Crystal, Method, Distance from magnesium to the furthest atom in its first coordination sphere [Å]
orthorhombic MgSiN2, HSE06, 2.120